DFT results

| formula | symmetry | system | functional | remark | result |
|---|---|---|---|---|---|
| RuCoNi | C2/m | (100) slab, 15.7 Å thick | r2SCAN | - | density of electronic states g(E) within roughly 0.2 eV on either side of the Fermi level 1.139 states/eV per atom; DOS spin polarization near E<sub>F</sub> -6.01 %; maximum local spin moment 2.050 μ_B |
| In<sub>2</sub>Al<sub>4</sub>PAs<sub>5</sub> | Cm | S-on-As substitution (site 3 of 5), sublattice concentration 1/15 | r2SCAN | - | calculated width of the largest electronic gap close to E<sub>F</sub> 1.608 eV; calculated gap between the highest occupied and lowest unoccupied levels 0.000 eV |
| NiTl<sub>2</sub>PbO<sub>6</sub> | C2 | neutral O-site vacancy (site 2 of 3), 30-atom supercell | HSE06 | - | density of electronic states g(E) within roughly 0.4 eV on either side of the Fermi level 0.007 states/eV per atom; total spin magnetic moment of the cell 2 μ_B; maximum local spin moment 1.652 μ_B |
| Ta<sub>5</sub>W<sub>2</sub> | R-3m | (0001) slab, 13.0 Å thick | r2SCAN+rVV10 | - | density of electronic states g(E) within roughly 0.2 eV on either side of the Fermi level 1.111 states/eV per atom |
| ZrTi<sub>2</sub>N<sub>3</sub> | P-3m1 | Hf-on-Zr substitution, sublattice concentration 1/8 | HSE06 | - | density of electronic states g(E) within roughly 0.4 eV on either side of the Fermi level 0.303 states/eV per atom |
| Ba<sub>2</sub>CrO<sub>3</sub>F | P4/nmm | (100) slab, 3.9 Å thick | HSE06 | - | conduction band minimum below the vacuum level 1.13 eV |
| Zr<sub>6</sub>PdIn | I4/mmm | (100) slab, 4.4 Å thick | HSE06 | - | density of electronic states g(E) within roughly 0.2 eV on either side of the Fermi level 0.704 states/eV per atom |
| NiB<sub>2</sub>SiO<sub>6</sub> | R-3 | Fe-on-Ni substitution, sublattice concentration 1/7 | r2SCAN | - | total spin magnetic moment of the cell 16 μ_B; maximum local spin moment 3.603 μ_B |
| Sc5CSe4 | I4/m | neutral C interstitial, 30-atom cell, from the pure elements | HSE06 | doubtful: it includes the strain energy of another functional's geometry | E<sub>f</sub> -0.85 eV |
| Mn<sub>2</sub>Ni<sub>3</sub>Si | P6<sub>3</sub>/mmc | Ge-on-Si substitution, sublattice concentration 1/6 | MACE-MPA-0 (machine-learned potential) | - | substitutional energy 0.93 eV |
| Ag<sub>2</sub>Al | P4/nmm | Cu-on-Ag substitution (next to 12 Ag), sublattice concentration 1/16 | PBEsol | doubtful | density of electronic states g(E) within roughly 0.4 eV on either side of the Fermi level 0.354 states/eV per atom |
| YZrGe | I4/mmm | - | r2SCAN | - | cell parameter a 4.152 Å; unit cell dimension c 15.97 Å |
| PdSn<sub>4</sub> | P4/nbm | (101) slab, 8.5 Å thick | r2SCAN | - | ⟨d<sub>NN</sub>⟩ 2.716 Å; slab thickness d between the centres of the outermost atoms 6.966 Å; smallest interatomic separation 2.658 Å |
| lutetium disilicate | P2<sub>1</sub>/c | (010) slab, 10.6 Å thick | PBEsol | - | E<sub>vac</sub> − E<sub>VBM</sub> 6.76 eV |
| Au<sub>4</sub>Si | C222<sub>1</sub> | (001) slab, 3.9 Å thick | LDA | doubtful: it includes the strain energy of another functional's geometry | surface energy per unit area 1.58 J m⁻² |
| CsVCl<sub>6</sub> | F-43m | - | PBEsol | - | Hill shear modulus 1.93 GPa; VRH Young's modulus 5.23 GPa; elastic stiffness c11 7.50 GPa; elastic stiffness c12 5.07 GPa; elastic stiffness c44 2.64 GPa |
| Fe11Ge5 | Pm-3m | neutral Ge vacancy (site 1 of 3), 32-atom cell | PBEsol | - | density of electronic states g(E) within roughly 0.4 eV on either side of the Fermi level 1.042 states/eV per atom; DOS spin polarization near E<sub>F</sub> -10.77 %; total spin magnetic moment of the cell 33.51 μ_B; maximum local spin moment 2.576 μ_B |
| CsNa<sub>2</sub>H<sub>3</sub> | Immm | (100) slab, 8.2 Å thick | TPSS | - | conduction band minimum below the vacuum level 0.81 eV |
| copper zinc tin selenide | I-42m | Ag-on-Cu substitution, sublattice concentration 1/8 | MACE-MPA-0 (machine-learned potential) | - | substitutional energy 0.24 eV |
| CaLaCuSSe<sub>2</sub> | Cmcm | Bi-on-Ca substitution, sublattice concentration 1/6 | PBEsol | - | calculated width of the largest electronic gap close to E<sub>F</sub> 0.798 eV; calculated gap between the highest occupied and lowest unoccupied levels 0.000 eV |
| Hf<sub>5</sub>Ge<sub>3</sub> | P6<sub>3</sub>/mcm | La-on-Hf substitution (8-fold site), sublattice concentration 1/20 | PBEsol | doubtful | substitutional energy 2.11 eV |
| CaCu2Al | R-3m | - | r2SCAN+D3(BJ) | - | density of electronic states g(E) within roughly 0.2 eV on either side of the Fermi level 0.397 states/eV per atom; mean magnitude of the group velocity on the Fermi surface 7.920 10⁵ m/s |
| Ti<sub>2</sub>TeSe<sub>6</sub> | C2/m | atomically thin sheet, 3 monolayers | HSE12 | - | conduction band minimum below the vacuum level 4.88 eV |
| CoMoAs<sub>2</sub> | P6<sub>3</sub>/mmc | (10-10) slab, 11.8 Å thick | HSE06 | - | vacuum work function 4.88 eV |